According to HSE06, InFeCsH₆ [P312, trigonal] has a calculated Eg of 2.99 eV.

At the r2SCAN+U level, TiMn₇Ca₇SrO₂₂ [Cm, monoclinic] shows a calculated Eg of 0.00 eV.